Calculated properties

| formula | symmetry | functional | remark | ΔH_mix relative to TlBiCl₄ (Cmmm) and TlAsCl₄ (Cmmm) [meV per atom] |
|---|---|---|---|---|
| orthorhombic Tl₂BiAsCl₈ | Immm | SevenNet-l3i5 (machine-learned potential) | doubtful: the cell and its end members may not have kept one structure | 0.104 |